Computed values

Calculations on the (0 0 1) face of BeP<sub>2</sub> (C2/c) (film 3.7 angstroms in thickness) with DFT-r2SCAN yield a mean distance to the nearest neighbour of 2.161 Å, a distance between the film's outermost nuclei of 2.995 Å and a shortest distance between two atoms of 2.112 Å.

With DFT-PBEsol, we obtain for a (010)-oriented film of MgSc<sub>3</sub>Zn (~10 Å slab cut parallel to {001} of the tetragonal parent structure, with Y occupying the outermost Sc sites) a mean distance to the nearest neighbour of 2.971 Å, a height between the outermost atoms of 7.522 Å and a distance from a replaced site to the nearest atom of the rest of the film of 3.079 Å.

With DFT-r2SCAN, we obtain for the (100) surface of Ni3GeSe4 (I-42m) (13.4 Å film) a mean distance to the nearest neighbour of 2.302 Å, a distance between the film's outermost nuclei of 12.98 Å and a shortest distance between two atoms of 2.256 Å.

With DFT-r2SCAN, we obtain for the (10-10) face of BaPdAg<sub>2</sub> (R-3m) (film 8.0 angstroms in thickness) a mean distance to the nearest neighbour of 2.804 Å, a distance between the film's outermost nuclei of 9.015 Å and a shortest distance between two atoms of 2.670 Å.